DFT results

crystal, space group, method, mass that it can give off as H2 [%]
NaGaH4, P21/c, r2SCANh, 4.17